Computed values

YCoSi (space group P4/nmm) by r2SCAN meta-GGA → volume 17 Å³/atom
VTa2Si2Ge (space group No. 65) by HSE06 hybrid DFT → volume 15 Å³/atom